Simulation summary

Calculations on a (110)-oriented film of Ag2RhSr4 (about 13 Å thick (on the ordered crystal's own axes), with Ba for the outermost Sr) with GGA-PBEsol (remark: doubtful: the pseudopotential, basis or grid may have caused an error) yield a separation between a replacement atom and the closest atom in the rest of the thin film of 2.595 Å.
Calculations on a (110)-oriented film of Zn4ScLa5 (about 8 Å thick, with Hg for the outermost Zn) with GGA-PBEsol (remark: doubtful: a label or description may not fit the structure that was computed) yield a separation between a replacement atom and the closest atom in the rest of the thin film of 3.126 Å.
With GGA-PBEsol, we obtain for a (111) film of YbIn3 (about 8 Å thick, with Sn for the outermost In) a separation between a replacement atom and the closest atom in the rest of the thin film of 3.224 Å.
With GGA-PBEsol, we obtain for a (100)-oriented film of SnRuCa (about 9 Å thick (on the ordered crystal's own axes), with Cd for the outermost Ca) (remark: doubtful: a label or description may not fit the structure that was computed) a separation between a replacement atom and the closest atom in the rest of the thin film of 2.779 Å.